Calculated properties

formula	method	remark	EWF [eV]
AlFe on amorphous Al2O3	r2SCAN	a learned potential made the glass; this method failed a lab check: effective work function on HfO₂	3.64